Q: What does DFT (PBE) give for ZnSiCl6 [R-3]?
A: The elastic constant C33 is 80.02 GPa, the elastic constant C44 is 14.25 GPa, the Poisson's ratio (Hill average) is 0.287, the longitudinal speed of sound in a polycrystal is 4.153 km/s, the transverse speed of sound in a polycrystal is 2.268 km/s and the elastic Debye temperature is 270.7 K.